According to r2SCAN+rVV10, one Mn atom on a free-standing graphene membrane with an O-substituted one-ring nanopore (6 C atoms missing, 6 rim atoms replaced by O) (TS for passing through the sheet) has a perpendicular distance from the mid-plane of the sheet of 1.61 angstrom, a Mn Bader charge of 0.73 e, a μ_Mn (Hirshfeld) of 5.36 μ_B, a net magnetic moment (spin) of 5 μ_B, a shortest Mn–O interatomic distance of 2.12 angstrom and a shortest Mn–C interatomic distance of 2.16 angstrom.
At the r2SCAN+rVV10 level, one tantalum atom on a suspended hexagonal BN single layer with one boron monovacancy (TS for passing through the sheet) shows a perpendicular distance from the mid-plane of the sheet of 0.49 angstrom, a Ta Bader charge of 1.56 e, a μ_Ta (Hirshfeld) of 0.01 μ_B, a net magnetic moment (spin) of 0 μ_B, a shortest Ta–N interatomic distance of 1.88 angstrom and a shortest Ta–B interatomic distance of 2.65 angstrom.
At the r2SCAN+rVV10 level, one K atom on free-standing single-layer h-BN with a tetravacancy (one N and its three neighbours) where O replaces each of the 6 rim atoms (TS for passing through the sheet) shows a perpendicular distance from the mid-plane of the sheet of 0.00 angstrom, a K Bader charge of 0.76 e, a μ_K (Hirshfeld) of 0.28 μ_B, a net magnetic moment (spin) of 1 μ_B, a shortest K–O interatomic distance of 2.57 angstrom and a shortest K–B interatomic distance of 2.97 angstrom.
At the r2SCAN+rVV10 level, Mo on free-standing 1L h-BN with a V_B whose 3 under-coordinated rim atoms are replaced by O (TS for passing through the sheet) shows a perpendicular distance from the mid-plane of the sheet of 0.82 angstrom, a Mo Bader charge of 1.07 e, a μ_Mo (Hirshfeld) of 1.69 μ_B, a net magnetic moment (spin) of 2 μ_B, a shortest Mo–B interatomic distance of 1.92 angstrom and a shortest Mo–O interatomic distance of 2.02 angstrom.
At the r2SCAN+rVV10 level, isolated Ru atom on substrate-free 1H-WS2 single layer with a through-thickness S divacancy, one S atom missing from each face at the same lateral site (TS for passing through the sheet) (remark: the saddle is unconfirmed) shows a perpendicular distance from the mid-plane of the sheet of 0.00 angstrom, a Ru Bader charge of -0.46 e, a μ_Ru (Hirshfeld) of 1.03 μ_B, a net magnetic moment (spin) of 2 μ_B, a shortest Ru–W interatomic distance of 2.24 angstrom and a ΔE_def(sheet) of 5.00 eV.
At the r2SCAN+rVV10 level, isolated Hf atom on a suspended pristine 1T-TiS2 monolayer (in its adsorbed configuration) (remark: this method missed its lab check) shows a perpendicular distance from the mid-plane of the sheet of 2.45 angstrom.
At the r2SCAN+rVV10 level, one Sr atom on suspended single-layer 1H-MoS2 with a vacancy cluster of one Mo plus its six nearest-neighbour S atoms (in its adsorbed configuration) (remark: this method missed its lab check) shows a perpendicular distance from the mid-plane of the sheet of 1.88 angstrom.
According to r2SCAN+rVV10, single Ir atom on freestanding 1T-TiS2 monolayer with two S vacancies at nearest sites on opposite faces (in its adsorbed configuration) (remark: this method missed its lab check) has a perpendicular distance from the mid-plane of the sheet of 1.07 angstrom.
According to r2SCAN+rVV10, one K atom on free-standing graphene with a four-atom hole (one C and its three neighbours) (at the transition state for passing through) has a perpendicular distance from the mid-plane of the sheet of 0.00 angstrom, a K Bader charge of 0.76 e, a shortest K–C interatomic distance of 2.39 angstrom and a ΔE_def(sheet) of 0.73 eV.
According to r2SCAN+rVV10, one In atom on a perfect InSe monolayer without a substrate (TS for passing through the sheet) has a perpendicular distance from the mid-plane of the sheet of 2.87 angstrom, an In Bader charge of 0.54 e, a μ_In (Hirshfeld) of 0.07 μ_B, a net magnetic moment (spin) of 1 μ_B, a shortest In–Se interatomic distance of 2.60 angstrom and a shortest In-In distance of 2.87 angstrom.
According to r2SCAN+rVV10, isolated Ir atom on substrate-free 1H-MoS2 single layer with a through-thickness S divacancy, one S atom missing from each face at the same lateral site (TS for passing through the sheet) has a perpendicular distance from the mid-plane of the sheet of 0.07 angstrom, an Ir Bader charge of -0.71 e, a μ_Ir (Hirshfeld) of 0.11 μ_B, a net magnetic moment (spin) of 1 μ_B, a shortest Ir–Mo interatomic distance of 2.25 angstrom and a ΔE_def(sheet) of 4.01 eV.
According to r2SCAN+rVV10, one Sn atom on free-standing monolayer graphene with a V2 defect singly H-terminated at all 4 rim sites (in its adsorbed configuration) (remark: this method missed its lab check) has a perpendicular distance from the mid-plane of the sheet of 2.02 angstrom.
At the r2SCAN+rVV10 level, one Sc atom on free-standing graphene with a divacancy (at the transition state for passing through) shows a perpendicular distance from the mid-plane of the sheet of 0.00 angstrom, a Sc Bader charge of 1.82 e, a μ_Sc (Hirshfeld) of 0.08 μ_B, a net magnetic moment (spin) of 1 μ_B, a shortest Sc–C interatomic distance of 2.06 angstrom and a ΔE_def(sheet) of 3.45 eV.
At the r2SCAN+rVV10 level, lone Pb atom on a substrate-free h-BN monolayer with a four-atom hole left by taking out one N and its three nearest neighbours (in its adsorbed configuration) (remark: this method missed its lab check) shows a perpendicular distance from the mid-plane of the sheet of 1.14 angstrom.
At the r2SCAN+rVV10 level, isolated Fe atom on substrate-free 1H-WSe2 single layer with two side-by-side through-thickness Se divacancies (TS for passing through the sheet) shows a perpendicular distance from the mid-plane of the sheet of 0.00 angstrom, a Fe Bader charge of -0.13 e, a μ_Fe (Hirshfeld) of 2.13 μ_B, a net magnetic moment (spin) of 2 μ_B, a shortest Fe–W interatomic distance of 2.22 angstrom and a shortest Fe–Se interatomic distance of 2.70 angstrom.
According to r2SCAN+rVV10, one Cr atom on free-standing monolayer 1T-HfSe2 with two Se vacancies, one in each face and as close as they can be (at the transition state for passing through) has a perpendicular distance from the mid-plane of the sheet of 0.31 angstrom, a Cr Bader charge of 0.12 e, a shortest Cr–Se interatomic distance of 2.63 angstrom, a shortest Cr–Hf interatomic distance of 2.73 angstrom and a ΔE_def(sheet) of 0.40 eV.